DFT results

formula; symmetry; method; theoretical minimum direct energy gap [eV]
KSc2F7; Cmmm; HSE; 8.39